Simulation summary

HSE06 predicts that monoclinic YAl7N8 [Cm] has a computed Eg^SOC of 4.53 eV.